DFT results

| compound | space group | method | bulk modulus [GPa] |
|---|---|---|---|
| HgCd4S5 | I-4 | r2SCAN meta-GGA | 60 |
| VRu4Ga3 | I4/mmm, no. 139 | r2SCAN meta-GGA | 243 |
| K2TiSi3O9 | R3, no. 146 | r2SCAN+rVV10 | 51 |
| C15 SrPd2 | - | r2SCAN meta-GGA | 91 |
| ZnHPO4·H2O | P1 | r2SCAN+rVV10 | 43 |
| SrCu3Si2 | P6/mmm, no. 191 | r2SCAN meta-GGA | 94 |
| scheelite-type holmium orthoarsenate | - | r2SCAN+rVV10 | 174 |
| Li5Ni2(PO4)3 | P-1, no. 2 | r2SCAN+U | 96 |
| Ti4Ni2As3 | P21/m, no. 11 | r2SCAN+rVV10 | 168 |
| L21 Au2MnAl | - | r2SCAN meta-GGA | 134 |
| garnet-type Na3Ga3Te2O12 | - | r2SCAN meta-GGA | 114 |
| PrGeO | R-3m | r2SCAN+rVV10 | 95 |
| NaGdSe2 | R-3m, no. 166 | r2SCAN meta-GGA | 41 |
| Sc2PbP | R-3m, no. 166 | r2SCAN meta-GGA | 76 |
| HfNb2Mo | Immm, no. 71 | r2SCAN+rVV10 | 171 |
| MgPdAl | Imma, no. 74 | r2SCAN+rVV10 | 111 |
| ScAsS3 | P21/m, no. 11 | r2SCAN+D4 | 34 |
| cadmium metaarsenate | P-31m, no. 162 | r2SCAN meta-GGA | 152 |
| chalcopyrite ZnGeSb2 | - | r2SCAN meta-GGA | 53 |
| quadruple perovskite TmCu3Mn4O12 | Im-3 | r2SCAN meta-GGA | 234 |
| HfMoN2 | Pnma, no. 62 | r2SCAN meta-GGA | 306 |
| Sr3ZnO4 | R-3c, no. 167 | r2SCAN meta-GGA | 92 |
| Y2IrZn | P21/m | r2SCAN meta-GGA | 86 |
| ordered ZnSe0.25S0.75 | Pmn21, no. 31 | r2SCAN+rVV10 | 77 |
| stannite Cu2CdSnSe4 | I-42m | r2SCAN meta-GGA | 60 |
| NaSiS2 | P2/m, no. 10 | r2SCAN+rVV10 | 33 |
| PbInIO6 | P312, no. 149 | r2SCAN meta-GGA | 95 |
| CoGa2Al6 | P-1, no. 2 | r2SCAN meta-GGA | 77 |
| KNdO2 | R-3m, no. 166 | r2SCAN meta-GGA | 78 |
| K2V3O8 | P4bm, no. 100 | r2SCAN+U | 42 |
| Ti4NbC4 | C2/m, no. 12 | r2SCAN meta-GGA | 217 |
| LaHg2Bi | P4/mmm | r2SCAN meta-GGA | 48 |